Computed values

Compound  Symmetry  Case  Theory  Remark  Smallest-magnitude principal value of the ²⁹Si hyperfine tensor [MHz]  ²⁹Si principal hyperfine coupling constant (intermediate in magnitude) [MHz]  ²⁹Si principal hyperfine coupling constant of largest magnitude [MHz]
diamond cubic Si  Fd-3m  Zn on Si's site next to interstitial O, charge -1, spin 1/2, about Cs symmetry, nucleus: Si with 4 Si at 2.36 to 2.37 Å, 5.56 Å from the atom with the most spin  HSE  the isotropic part lacks core polarization  -34.8  -37.1  -53.6